Simulation summary

monoclinic Cu$_{3}$Ni$_{4}$Co (P2/m), neutral Ni vacancy defect (VNi) (next to 8 Cu and 4 Ni), 32-atom supercell | DFT-PBEsol | N(E) within ~0.4 eV of E$_{F}$ 1.196 states/eV per atom | DOS spin polarization near E$_{F}$ -49.98 % | M$_{tot}$ per cell 12.8 Bohr magnetons | largest local magnetic moment (spin contribution) 1.734 Bohr magnetons